Computed values

wurtzite AlN with Sc on 41.7% of the cation sites, with the dopants filling adjacent basal planes in turn (stress-free, Al28Sc20N48 cell) was studied in HSE06 on r2SCAN+rVV10 geometries (remark: this method missed its lab check), where its theoretical band gap (counting any defect levels) equals 4.5 eV.
Within DFT (LDA), the monoclinic P21/c phase of HfO<sub>2</sub> with 1.56% of the O atoms removed for charge compensation and 6.25% of the cations replaced by Al, layer by layer, in adjacent cation planes normal to the b axis of the ferroelectric phase (Hf<sub>30</sub>Al<sub>2</sub>O<sub>63</sub> cell at its equilibrium lattice parameters) (remark: not checked against measurements) is found to have a theoretical band gap (counting any defect levels) of 3.8 eV.